DFT results

compound; system; functional; remark; result
initially clean Si(100)-p(2×2) with buckled dimers after adsorption of 6.8 F atoms per nm²; reaction F(g) → F(surface), 1.18 nm² slab cell; RPBE//r2SCAN+rVV10; r2SCAN+rVV10 missed its lab check on metals; mean reaction energy (from zero up to this coverage) -5.36 eV
transition state of the gas-phase reaction Mo(cyclo[CH2CHCHCHCHCHCH])(CO)2 + Si(NH2)4 → MoH(cyclo[CH2CHCHCHCHCHCH])(NHSi(NH2)3)(CO)2; "singlet path; second reactant: a molecular model of an amino group; surface modeled: silicon nitride"; ωB97X-D3(BJ); -; "magnitude of the imaginary frequency 788 cm-1; C-H distance (additional bond between the two reactants) 1.66 Å; C-H Mayer bond order (additional bond between the two reactants) 0.20; total Hirshfeld charge on the first reactant's atoms 0.22 e"
OH-terminated amorphous Al2O3 (7.2 OH nm⁻²); reaction OH* + AcOH → OAc* + H2O (AcOH = acetic acid), 1.11 nm² slab cell, gas phase at 10 Pa; transition-state theory on r2SCAN+rVV10; "this method missed its lab check on sticking probabilities; includes a surface proton's move; one patch of a glass that a learned potential made; other bonds change too; the slab has a lower form; with estimated vibrations"; "log10 of the net rate per site in s⁻¹, ignoring competing reactions (150 °C) 4.5; log10 of the net rate per site in s⁻¹, ignoring competing reactions (250 °C) 4.5; log10 of the net rate per site in s⁻¹, ignoring competing reactions (350 °C) 4.4; log10 of the net rate per site in s⁻¹, ignoring competing reactions (450 °C) 4.3"
the reaction CH2C* → CH2* + C* on Si-terminated NiSi2(111); -; harmonic transition-state theory on optB88-vdW//rev-vdW-DF2; "the same calculation in rev-vdW-DF2 missed its lab check on barriers; the surface itself rearranges; a much lower path may exist"; "log10 of the forward rate constant in s⁻¹ (200 °C) -12.7; log10 of the forward rate constant in s⁻¹ (300 °C) -8.1; log10 of the forward rate constant in s⁻¹ (400 °C) -4.9; log10 of the backward rate constant in s⁻¹ (300 °C, per site at unit coverages) 3.1"